InSb2Te (P4/mmm) was studied in r2SCAN+rVV10, where its interband ε2 (0.5 eV) equals 60, its interband ε2 (0.75 eV) equals 19, its interband ε2 (1 eV) equals 13, its interband ε2 (1.25 eV) equals 16, its interband ε2 (1.5 eV) equals 22 and its interband ε2 (2 eV) equals 21.

TiNb2Ge (Cmcm) was studied in r²SCAN, where its interband ε2 (0.5 eV) equals 100, its interband ε2 (0.75 eV) equals 54, its interband ε2 (1 eV) equals 50, its interband ε2 (1.25 eV) equals 42, its interband ε2 (1.5 eV) equals 35 and its interband ε2 (2 eV) equals 22.

Within r²SCAN, CaYMgAl (P4mm) is found to have an interband ε2 (0.5 eV) of 52, an interband ε2 (0.75 eV) of 38, an interband ε2 (1 eV) of 32, an interband ε2 (1.25 eV) of 30, an interband ε2 (1.5 eV) of 22 and an interband ε2 (2 eV) of 16.

Within r²SCAN, SmPt2Ge2 (P4/nmm) is found to have an interband ε2 (0.5 eV) of 52, an interband ε2 (0.75 eV) of 41, an interband ε2 (1 eV) of 32, an interband ε2 (1.25 eV) of 23, an interband ε2 (1.5 eV) of 19 and an interband ε2 (2 eV) of 12.